Calculated properties

At the DFT-r2SCAN level, Mg2In (Pnma) shows an imaginary part of the interband dielectric function at 0.5 eV of 134, an imaginary part of the interband dielectric function at 0.75 eV of 86, an imaginary part of the interband dielectric function at 1 eV of 63, an imaginary part of the interband dielectric function at 1.25 eV of 64, an imaginary part of the interband dielectric function at 1.5 eV of 43 and an imaginary part of the interband dielectric function at 2 eV of 17.

At the r2SCAN+U level, BaMnP₂O₇ (P2₁/c) shows a B/G of 1.88, a longitudinal sound velocity of 5.14 km s⁻¹, a transverse sound velocity of 2.87 km s⁻¹, a mean sound speed of 3.19 km s⁻¹, a Debye temperature of 394 K and a glass limit of κ_lat of 1.0 W/mK.